First-principles data

| crystal | symmetry | theory | remark | result |
|---|---|---|---|---|
| Ag2CuSi | P4/mmm | r2SCAN | - | ΔE_f 0.3 eV per atom |
| Hg3MgS2Se2 | Cmm2 | r2SCAN | without LO-TO splitting | highest phonon wavenumber at q = 0 (without LO–TO splitting) 329 cm-1 |